First-principles data

- hcp Re (21-32) twin boundary: DFT-r2SCAN d_min(Re-Re) 2.51 angstrom